DFT results

DFT (PBEsol) predicts that rock-salt MgO with 4 Cd for Mg in 16 formula units (one quasi-random cell, stress-free, space group P1, pseudocubic axes a ≤ b ≤ c, single domain at 0 K and fixed strain) (remark: the same calculation in r2SCAN+rVV10 missed its lab check; r2SCAN+rVV10 misses the rise in permittivity seen in real (Be,Mg)O films) has an average static dielectric constant of 15.5, a zero-frequency relative permittivity along a of 15.6, a static dielectric constant along b of 14.9 and a static dielectric constant along c of 15.8.
DFT (PBEsol) gives monoclinic (P21/c) ZrO2 with La on 12.5% of the cation sites and W on 6.25% of the cation sites (stress-free, one quasi-random Zr26La4W2O64 cell) (remark: the monoclinic phase is strongly distorted) an average clamped static dielectric constant of 27.4, a lowest eigenvalue of the clamped static dielectric tensor of 20.7, an intermediate principal static κ at fixed strain of 28.3 and a highest principal static relative permittivity at constant strain of 33.3.
r2SCAN+rVV10 with PBEsol's Born charges and ε∞ predicts that perovskite LaLuO3 ((111) film at 0% biaxial strain, space group Pnma, pseudocubic axes a ≤ b ≤ c, single domain at 0 K and fixed strain) (remark: not checked against measurements) has an average static dielectric constant of 29.6, a static out-of-plane permittivity of 30.5, a zero-frequency relative permittivity along a of 27.2, a static dielectric constant along b of 27.2 and a static dielectric constant along c of 34.3.
DFT (LDA) predicts that perovskite BaZrO3 with 4 Zr replaced by Sn in a supercell of 8 formula units (single stress-free SQS, space group P2/m, pseudocubic axes a ≤ b ≤ c, single-domain response at 0 K and constant strain) (remark: the same calculation in r2SCAN+rVV10 missed its lab check; its symmetry isn't settled) has an average static dielectric constant of 29.0, a zero-frequency relative permittivity along a of 28.7, a static dielectric constant along b of 29.4 and a static dielectric constant along c of 28.8.
DFT (LDA) predicts that rutile TiO2 with 1 Zn for Ti and 2 Sb for Ti in 16 formula units (lowest arrangement found, stress-free, space group Fmm2, the ideal rutile cell's axes a ≤ b, single domain at 0 K and fixed strain) (remark: the same calculation in r2SCAN+rVV10 missed its lab check; the rutile cell can't hold a distortion that may lower it; a very soft mode makes the permittivity uncertain along one axis; functionals disagree on whether it's polar; undoped rutile TiO2 comes out much too soft) has an average static dielectric constant of 640, a zero-frequency relative permittivity along a of 730, a static dielectric constant along b of 730 and a static dielectric constant along c of 463.
DFT (LDA) gives a coherent periodic TiO2/HfO2 multilayer in the anatase structure with (100)-oriented layers (2 and 2 cation planes in turn, stress-free, space group Pmna, the ideal anatase cell's axes, single domain at 0 K and fixed strain) (remark: the same calculation in r2SCAN+rVV10 missed its lab check; functionals give different space groups) an average static dielectric constant of 41.9, a static ε_r normal to the layers of 23.7, a zero-frequency relative permittivity along a of 23.7, a static dielectric constant along b of 81.6 and a static dielectric constant along c of 20.4.
DFT (LDA) predicts that rutile TiO2 codoped with 1 Y_Ti and 1 Sb_Ti per 16 f.u. (energetically preferred among the configurations studied, no residual stress, space group No. 8 (Cm), a ≤ b (ideal rutile host axes), monodomain at 0 K with strain held fixed) (remark: the same calculation in r2SCAN+rVV10 missed its lab check; the rutile cell can't hold a distortion that may lower it; a very soft mode makes the permittivity uncertain along one axis; functionals disagree on how polar it is; the cell is polar, so this may be a frozen ferroelectric's response; undoped rutile TiO2 comes out much too soft) has an average static dielectric constant of 520, a zero-frequency relative permittivity along a of 487, a static dielectric constant along b of 487 and a static dielectric constant along c of 580.
DFT (PBEsol) gives a rutile cell of 16 TiO2 formula units with 2 Ti replaced with In and 1 O atom removed (lowest-energy ordering found, stress-free lattice, symmetry P1, ideal rutile axes chosen so that a ≤ b, single domain, mechanically clamped response at 0 K) (remark: the same calculation in r2SCAN+rVV10 missed its lab check; the rutile cell can't hold a distortion that may lower it; undoped rutile TiO2 comes out much too soft) an average static dielectric constant of 93.8, a zero-frequency relative permittivity along a of 60.1, a static dielectric constant along b of 58.3 and a static dielectric constant along c of 163.
DFT (LDA) predicts that Si/Ti co-substituted HfO2 (monoclinic, P21/c) with cation fractions of 6.25% and 6.25%, respectively (no applied stress, one SQS realization with cell contents Hf28Si2Ti2O64) (remark: a more distorted form of the stress-free monoclinic phase is lower) has an average clamped static dielectric constant of 18.9, a lowest eigenvalue of the clamped static dielectric tensor of 15.6, an intermediate principal static κ at fixed strain of 19.2 and a highest principal static relative permittivity at constant strain of 21.9.
DFT (LDA) predicts that tetragonal (P42/nmc) HfO2 with Y on 12.5% of the cation sites and compensating vacancies on 3.12% of the O sites, with the dopants filling adjacent cation planes in turn, normal to the polar phase's b axis (stress-free, Hf28Y4O62 cell) (remark: the same calculation in r2SCAN+rVV10 missed its lab check; the tetragonal cell is distorted, and is tetragonal only on average) has an average clamped static dielectric constant of 25.6, a lowest eigenvalue of the clamped static dielectric tensor of 22.6, an intermediate principal static κ at fixed strain of 25.4 and a highest principal static relative permittivity at constant strain of 28.6.
DFT (r2SCAN) predicts that Sr:HfO2, tetragonal P42/nmc, 3.12% cation-site substitution with 1.56% compensating and 3.12% additional uncompensated O-site vacancies (no applied stress, one SQS realization with cell contents Hf31SrO61) (remark: the same calculation in r2SCAN+rVV10 missed its lab check; the tetragonal cell is distorted, and is tetragonal only on average) has an average clamped static dielectric constant of 29.9, a lowest eigenvalue of the clamped static dielectric tensor of 21.6, an intermediate principal static κ at fixed strain of 29.6 and a highest principal static relative permittivity at constant strain of 38.5.
DFT (LDA) predicts that perovskite BaTiO3 with 1 Sc for Ti and 1 interstitial H in 8 formula units (lowest arrangement found, stress-free, space group P1, pseudocubic axes a ≤ b ≤ c, single domain at 0 K and fixed strain) (remark: the same calculation in r2SCAN+rVV10 missed its lab check; functionals disagree over twofold along one direction; the cell is polar, so this may be a frozen ferroelectric's response) has an average static dielectric constant of 79.2, a zero-frequency relative permittivity along a of 144, a static dielectric constant along b of 58.2 and a static dielectric constant along c of 36.0.